* rhombohedral LiNbO3 [R3c], Pb atom occupying a Nb lattice site (PbNb): DD-RSH-CAM (remark: this charge state isn't settled) Pb–O nearest-neighbour bond length for charge -3 2.28 Å, displacement of Pb from the lattice site in charge state -3 0.09 Å
* oxidation of the Ga–As bond in the GaAs cluster model Ga(OH)2(H2O)-AsH2 by HO2⁻ in water, 3 additional explicit water molecules, 1 M etchant, stepwise oxidation: r2SCAN-D4/SMD//B3LYP-D4 (remark: this method missed its lab check; the change with temperature is unreliable; the metal has fewer neighbors than in many solids, so may react far more easily than its film; the metal may hold too few waters; ωB97M-V's barriers on metals are below measured ones) log10 k (Eyring, per bond, k in s⁻¹, 80 °C, 1 M etchant) 4.6
* m-ZrO2, H–Ta defect pair (H_{i}–Ta_{Zr}), charge +1, spin 1/2, about C1 symmetry, nucleus: Zr with 7 O at 2.05 to 2.28 Å, 3.43 Å from the atom with the most spin: DFT-HSE06 (remark: hardly checked against measurements for such a metal; this charge is never the stable one; the isotropic part is numerically unsure by about 3 MHz; the isotropic part lacks core polarization) ⁹¹Zr hyperfine interaction tensor eigenvalue closest to zero -3.84 MHz, intermediate-magnitude principal value of the ⁹¹Zr hyperfine tensor -4.44 MHz, A(⁹¹Zr) principal value (largest in magnitude) -5.07 MHz
* amorphous indium-zinc oxide (2:1 In:Zn), O atom (bonded to 3 In at 2.09 to 2.11 Å), pristine, quenched model 4: HSE06 on r2SCAN geometries (remark: such values missed their lab check; a learned potential made the glass) electric quadrupole coupling constant C_Q of the O-17 nucleus 4.69 MHz
* aqueous oxidation of the Si-B bond of SiH2(OH)-BH3⁻ (a cluster model of boron-doped silicon) by H2SO5, stepwise oxidation mechanism, with 3 additional explicit waters, etchant as a preformed complex at 1 M: PBE0-D3(BJ)/SMD//B3LYP-D4 (remark: this method missed its lab check) ΔG of the reactant complex vs. separated reactants (25 °C) 3.1 kJ mol⁻¹, relative Gibbs free energy of transition state 1 (H transfer, 25 °C, separated reactants = 0) 60.6 kJ mol⁻¹, free energy ΔG of the first reaction intermediate (scissile bond intact) relative to the separate reactants at 25 °C -11.8 kJ mol⁻¹, relative Gibbs energy of TS2 (Si-O formation and H transfer, 25 °C, separated reactants = 0) 1.7 kJ mol⁻¹, Gibbs energy ΔG of the 2nd intermediate (addition complex) relative to the infinitely separated reactants at 25 °C -0.1 kJ mol⁻¹, ΔG(INT3, adduct) vs. separated reactants at 25 °C -1.5 kJ mol⁻¹
* aqueous [Sr(C4H4O6)(H2O)6], dodecahedral, singlet, ligand bound by 2 carboxyl O, protonated at alcohol O ×2; ligand, in any protonation state: L-tartrate: B3LYP-D4/C-PCM with no outer waters r(Sr–O_carboxyl) 2.593 Å, shortest Sr–OH2 bond length 2.613 Å, Sr–H2O bond length (max) 2.652 Å
* corundum (Al2O3), Ag atom occupying an Al lattice site (AgAl), charge 0, spin 1, about C3 symmetry, nucleus: O with 3 Al at 1.82 to 1.95 Å and 1 Ag at 2.04 Å, 2.04 Å from the atom with the most spin, mean of 3 alike: r2SCAN on HSE06 geometries (remark: in a test radical the isotropic part was over 25% off the all-electron value) isotropic ¹⁷O HFCC -32.4 MHz, anisotropic part b of the ¹⁷O hyperfine interaction (A∥ = a_iso + 2b) -16.1 MHz
* amorphous gallium-zinc oxide (2:1 Ga:Zn), O atom (neighbours Ga at 1.81 Å (which has 4 O), Zn at 1.93 Å (4 O), Zn at 1.95 Å (4 O)), pristine, quenched model 7: DFT-r2SCAN (remark: not checked against measurements; a learned potential made the glass) initial-state O 1s core-level binding energy shift relative to the O average in the defect-free film -0.83 eV
* alpha-cristobalite SiO2 (101) surface carrying 4.9 × 10¹⁴ single silanols/cm², band of the O-H stretch of weakly hydrogen-bonded OH bonded to Si (the higher in wavenumber of 2 such; 2 modes per cell) at the reacting site before the step O-SiMe3* + AlCl3 → O-AlCl2* + SiMe3Cl (earlier: SiMe3(NMe2) binds at O-H and loses NMe2 as HNMe2), lateral cell size 1.6 nm²: DFT-PBEsol average length of the bonds undergoing the stretching vibration 0.980 Å
* amorphous oxide with a metal composition of In:Ga:Zn = 3:2:1, O atom (bonded to 1 In, 1 Ga and 1 Zn; 2.93 Å from the defect) at an O vacancy holding one H (charge +1; as H on metal; the missing O was bonded to 1 In, 1 Ga and 2 Zn; nearest metals In at 2.0 Å, Zn at 2.1 Å, Zn at 2.3 Å, Ga at 2.5 Å and In at 3.6 Å): HSE06 on r2SCAN geometries (remark: such values missed their lab check; a learned potential made the glass; includes a lasting rearrangement of the glass) electric quadrupole coupling constant C_Q of the O-17 nucleus 4.61 MHz
* Ru(10-10) whose terrace holds 4.4 F atoms per nm², etch step *RuF2 + *F → RuF3(g) (the Ru is an adatom, and takes F from the terrace), lateral cell area of 0.92 nm²: r2SCAN+rVV10 (remark: not checked against measurements; r2SCAN+rVV10's magnetism here may be an artefact; the open-shell product is less sure) reaction energy to the separated products 4.73 eV
* amorphous oxide with a metal composition of In:Ga:Zn = 2:1:2, O atom (bonded to 3 In at 2.04 to 2.14 Å), pristine, quenched model 5: HSE06 on r2SCAN geometries (remark: such values missed their lab check; a learned potential made the glass) electric quadrupole coupling constant C_Q of the O-17 nucleus 2.48 MHz
* TiSi2 [Fddd], self-supporting film (orientation (001), thickness 2.98 nm), a < b < c, 14 atomic layers thick, ordered F adlayer on the top surface at 5.1 atoms/nm²: PBEsol on rescaled r2SCAN geometries (remark: this method missed its lab check on elements' work functions) electron work function W, mean of the top and bottom sides 4.66 eV
* surface reaction cyclo[CH2CH2CH2CH2CH](ads) → cyclo[CH2CH2CH2CHCH](ads) + H(ads) on HfN(100) with mixed Hf/N termination: r2SCAN+rVV10//rev-vdW-DF2 (remark: the same calculation in rev-vdW-DF2 missed its lab check) Ea from the adsorbed reactant 1.07 eV
* gaseous GaMe(dmae), name: (2-dimethylaminoethoxo)(methyl)gallium: binary-encounter-Bethe (BEB) theory on G0W0 levels//ωB97X-D3(BJ) (remark: not checked against measurements) Maxwellian electron-impact ionization rate coefficient at Te = 2 eV 1.1e-15 m³/s, Maxwellian electron-impact ionization rate coefficient at Te = 3 eV 6.2e-15 m³/s, Maxwellian electron-impact ionization rate coefficient at Te = 5 eV 3.3e-14 m³/s, Maxwellian electron-impact ionization rate coefficient at Te = 10 eV 1.6e-13 m³/s
* rutile GeO2, N–N defect pair (NO–NO), charge -1, spin 1/2, about C1 symmetry, nucleus: Ge with 2 N at 1.83 to 1.91 Å and 4 O at 1.89 to 2.00 Å, 1.91 Å from the atom with the most spin: DD-PBE0 on HSE06 geometries (remark: the isotropic part lacks core polarization) isotropic hyperfine coupling A_iso of the ⁷³Ge nucleus 16.6 MHz, anisotropic ⁷³Ge hyperfine coupling constant b (A∥ = a + 2b) 0.45 MHz
* amorphous indium-gallium oxide (1:2 In:Ga), without defects: HSE06 ΔSCF on r2SCAN geometries (remark: such values missed their lab check; a learned potential made the glass) Δ⟨BE(O 1s) − BE(Ga 2p)⟩ vs. crystalline β-Ga2O3, average over 8 quenched samples -0.23 eV, mean O 1s minus Ga 2p BE difference, change relative to crystalline β-Ga2O3 (min over 8 quenched samples) -0.31 eV, Δ⟨BE(O 1s) − BE(Ga 2p)⟩ vs crystalline β-Ga2O3, max over 8 quenched samples -0.11 eV, between-sample variability (1 s.d.) of the shift in the mean O 1s binding energy referenced to Ga 2p, for 8 quenched samples 0.08 eV, sample-minus-crystalline In2O3 shift in the mean O 1s − In 3d binding-energy difference, averaged over 8 quenched samples 0.19 eV, lowest shift among 8 quenched samples in the mean O 1s minus In 3d binding-energy difference, referenced to crystalline In2O3 0.06 eV
* aqueous-phase Si–H scission by OH⁻ in the Si(SiH3)3-H cluster model of Si, 2 additional explicit water molecules, 1 M etchant, associative mechanism: PBE0-D3(BJ)/SMD//B3LYP-D4 (remark: this method missed its lab check) ΔG of the reactant complex vs. separated reactants (25 °C) 31.8 kJ mol⁻¹, Gibbs free energy of the first transition state (Si-O bond formation) relative to the separated reactants at 25 °C 44.7 kJ mol⁻¹, free energy of intermediate 1 (adduct) at 25 °C with respect to the separated reactants 24.5 kJ mol⁻¹, ΔG(isolated reactants → transition state 2) for cleavage of the Si–H bond at 25 °C 62.1 kJ mol⁻¹, Gibbs energy of the 2nd intermediate with respect to the infinitely separated reactants at 25 °C (bond ruptured, new group attached to the centre) 47.7 kJ mol⁻¹, ΔG of the product complex vs. separated reactants (25 °C) -44.0 kJ mol⁻¹
* one NH3 molecule on free-standing monolayer 1H-MoS2, vacancy of one Mo plus all six S neighbours, chemisorbed: r2SCAN+rVV10 (remark: one such state, which may not be the lowest) center-of-mass height h_COM measured from the sheet midplane 1.56 Å, in-plane c.m. offset from the middle of the defect 1.45 Å, angle between the line from the molecule's N to the mean of its H and the normal that points away from the sheet 49 degrees, molecular Bader charge 0.04 e, minimum N(molecule)–Mo(membrane) separation 2.39 Å, minimum H(molecule)–Mo(membrane) separation 2.38 Å
* a 2-atom Sb cluster on monolayer MoTe2, unreacted with the surface: HSE06+D3(BJ)//r2SCAN+rVV10 (remark: the same calculation in r2SCAN+rVV10 missed its lab check) heaped or upright minus flat-lying energy difference 0.18 eV
* bilayer of GaSe-type GaInTe2 (Te-In-Ga-Te from the bottom) on GaSe-type GaInTe2 (Te-Ga-In-Te from the bottom) in AbbA CbbC stacking, site order: bottom to top, uppercase = anion: rev-vdW-DF2 with spin-orbit coupling (remark: not checked against measurements) vacuum-aligned VBM (top-side vacuum, at fractional distance 0.18 from Γ to M) -5.011 eV, VBM weight on layer 1 from the bottom 50 %, VBM weight on layer 2 from the bottom 50 %, CBM energy at the Γ point referenced to the top-surface vacuum level -4.319 eV, layer 1 contribution to the CBM (layers counted from the bottom) 50 %, layer 2 contribution to the CBM (layers counted from the bottom) 50 %
* gaseous Ir(C5Me5), name: (pentamethylcyclopentadienyl)iridium: G0W0@ωB97X-D3(BJ)//ωB97X-D3(BJ) (remark: not checked against measurements; a ground state's spin is unsure) electron binding energy of occupied level 1, numbered downward from the highest with degenerate levels taken together 5.8 eV, electron binding energy of occupied level 2, numbered downward from the highest with degenerate levels taken together 6.0 eV, electron binding energy of occupied level 3, numbered downward from the highest with degenerate levels taken together 6.9 eV, electron binding energy of occupied level 4, numbered downward from the highest with degenerate levels taken together 7.2 eV, electron binding energy of occupied level 5, numbered downward from the highest with degenerate levels taken together 7.5 eV, electron binding energy of occupied level 6, numbered downward from the highest with degenerate levels taken together 7.9 eV
* hexagonal La2O3, Zr–Hf defect pair (ZrLa–HfLa), charge +1, spin 1/2, about Cs symmetry, nucleus: Zr with 5 O at 2.05 to 2.16 Å, part of the defect and with the most spin: DFT-HSE06 (remark: this charge is never the stable one; the isotropic part lacks core polarization) ⁹¹Zr dipolar hyperfine term T (A∥ = a_iso + 2T) -7.33 MHz
* gas-phase oxidative addition Cu(hfac) + NH3 → CuH(hfac)(NH2), hfac: hexafluoroacetylacetonate: r2SCAN-D4//ωB97X-D3(BJ) (remark: the same calculation in ωB97M-V missed its lab check on transition metals' reaction enthalpies; a species has a lower, rearranged form; a species is a high-lying triplet, not what would really form) heat of reaction ΔH at 298 K 139.9 kJ mol⁻¹
* 2H-AlN, vacancy–Hf defect pair (VAl–HfAl), charge +1, spin 3/2, about Cs symmetry, nucleus: N with 3 Al at 1.89 to 1.94 Å, 3.54 Å from the atom with the most spin: DFT-HSE06 (remark: the ground state is unsure) ¹⁴N HFC principal value Aii (lowest in magnitude) -2.47 MHz, intermediate-magnitude principal value of the ¹⁴N hyperfine tensor -2.53 MHz, largest-magnitude principal component of the nitrogen-14 hyperfine interaction 34.1 MHz, part of the ¹⁴N hyperfine constant a_iso due to core-electron spin polarization -12.2 MHz
* θ_O = 0.5 ML on W(110), threefold hollow sites, (2×1), band of the W-O stretch of O bonded to Hf and three W (mixed with the Hf-O stretch of O bonded to Hf and three W; Hf-O stretch of O bonded to Hf and two W; the highest in wavenumber of 3 such; one mode per cell) at the reacting site after the step HfCl4 → HfCl3* + Cl*, lateral cell size 1.1 nm²: r2SCAN+rVV10 (remark: such values missed their lab check in r2SCAN+rVV10; the product may have lower forms) ν̃_harm 563 1/cm
* silyl-transfer reaction SiF4 + SiHCl3 → SiCl3SiF3 + HF in the gas phase: transition-state theory with Eckart tunneling on ωB97M-V//ωB97X-D3(BJ) (remark: not checked against measurements) base-10 logarithm of the high-pressure-limit probability of reaction per collision at 100 °C -47.8, base-10 logarithm of the high-pressure-limit probability of reaction per collision at 200 °C -38.7, base-10 logarithm of the high-pressure-limit probability of reaction per collision at 300 °C -32.8, base-10 logarithm of the high-pressure-limit probability of reaction per collision at 400 °C -28.6
* β-Si3N4(0001) with surface densities of 6.0 nm⁻² for NH2 and 6.0 nm⁻² for NH, band of the antisymmetric N-C stretch of CH3 bonded to N (2 modes per cell) at the reacting site after the step N-H* + SiMe2(NMe2)2 → N-SiMe(NMe2)2* + CH4, lateral cell size 1.5 nm²: rev-vdW-DF2 (remark: the product may have lower forms) average length of the bonds undergoing the stretching vibration 1.453 Å
* Pd2Si [P-62m], mode I cleavage on (10-10), Fe2P-type: DFT-r2SCAN (remark: this method missed its lab check; may depend on the slab's thickness; the slab may have begun to change phase, so it may depend on the thickness; leaves out plastic flow and lattice trapping) Griffith fracture toughness K_Ic (min. over crack front orientations) 0.63 MPa m^0.5, mode I critical stress intensity factor from the Griffith criterion, maximized over crack-front directions 0.74 MPa m^0.5
* GaMe3 adsorbed on fluorinated anatase TiO2(001), with 4.7 terminal F per nm², undissociated, 0.78 molecules/nm²: rev-vdW-DF2//r2SCAN+rVV10 (remark: not checked against measurements; the real surface's reconstruction is left out) adsorption energy, defined as E(adsorbate/surface) − E(surface) − E(free adsorbate) -0.56 eV
* N diffusion along the Σ11 (332)[1-10] symmetric tilt grain boundary in bcc Mo: DFT-r2SCAN (remark: this method missed its lab check) substitutional N energy relative to the most stable N site there 2.30 eV, energy of the N interstitial relative to the lowest-energy N configuration there 0.00 eV
* reaction AlCl* → Al* + Cl* on Al/Rh-terminated RhAl(110) precovered with 4.9 AlCl per nm², simulation cell of 1.01 nm² in the surface plane: rev-vdW-DF2 (remark: this method puts whole depositions too far uphill; an adsorbed state may be short-lived) ΔE_rxn (species adsorbed separately) 1.31 eV